HSE12s predicts that As substituting for Ir in L10 VIr (P4/mmm) (1 in 16) has an electronic density of states near the Fermi level (within about 0.4 eV) of 0.559 states/eV per atom.
HISS predicts that Pd2In3 (P-3m1) has an electronic density of states near the Fermi level (within about 0.4 eV) of 0.211 states/eV per atom.
LDA predicts that Zr-site Hf in ZrMnP (Pnma) (25% Hf substitution) has an electronic density of states near the Fermi level (within about 0.4 eV) of 0.680 states/eV per atom, a spin polarization around the Fermi energy of -20.36 %, a total spin moment per cell of 6.884 μ_B and a maximum spin magnetic moment on a single atom of 1.687 μ_B.
BEEF-vdW gives the neutral Ta vacancy (next to 4 Ta and 4 Ti) in TiTa3 (P4/mmm) (32-atom simulation cell) an electronic density of states near the Fermi level (within about 0.4 eV) of 1.468 states/eV per atom.
r2SCAN gives the neutral N vacancy (next to 1 Ta and 5 W) in ordered TaW1.5Mo0.5N3 (Cm) (36-atom simulation cell) an electronic density of states near the Fermi level (within about 0.4 eV) of 0.359 states/eV per atom.
HSE06 gives neutral Cu on the Pt site in PtPd4Cu3 (Pmma) (32-atom simulation cell) an electronic density of states near the Fermi level (within about 0.4 eV) of 0.422 states/eV per atom.
optB88-vdW gives I substituting for Te in HfSTe (P-3m1) (1 in 8) an electronic density of states near the Fermi level (within about 0.4 eV) of 0.329 states/eV per atom.
HSE06 predicts that Al-site Tl in V-phase Sc2AlSi2 (1 out of 6) has an electronic density of states near the Fermi level (within about 0.4 eV) of 0.289 states/eV per atom.
rev-vdW-DF2 gives PdNb2Te6 (C2/m) an electronic density of states near the Fermi level (within about 0.4 eV) of 0.347 states/eV per atom.
vdW-DF-cx predicts that VZrS2Se2 (P-3m1) has an electronic density of states near the Fermi level (within about 0.4 eV) of 0.437 states/eV per atom, a spin polarization around the Fermi energy of 65.84 % and a maximum spin magnetic moment on a single atom of 1.193 μ_B.
MGGAC predicts that YFe2SiP (I4mm) has an electronic density of states near the Fermi level (within about 0.4 eV) of 0.563 states/eV per atom.
r2SCAN gives MoFe4 (P-1) (remark: doubtful) an electronic density of states near the Fermi level (within about 0.4 eV) of 0.589 states/eV per atom, a spin polarization around the Fermi energy of -3.80 %, a modulus of rigidity (Hill average) of 89.37 GPa, an E_VRH of 232.9 GPa, a maximum spin magnetic moment on a single atom of 2.574 μ_B and an isotropic Poisson ratio (VRH) of 0.303.
HSE06 gives YTiVIr2 (F222) an electronic density of states near the Fermi level (within about 0.4 eV) of 0.526 states/eV per atom.
rVV10 predicts that ordered Hf0.5Zr0.5Se0.5Te1.5 (P1) has an electronic density of states near the Fermi level (within about 0.4 eV) of 0.260 states/eV per atom.
r2SCAN gives Ti-site Pb in anti-CdI2-type dititanium oxide (P-3m1) (1 out of 18) an electronic density of states near the Fermi level (within about 0.4 eV) of 0.407 states/eV per atom.
rMS-RPBEl gives As-site Sn in TaNbCAs (P-3m1) (1 out of 8) an electronic density of states near the Fermi level (within about 0.4 eV) of 0.334 states/eV per atom.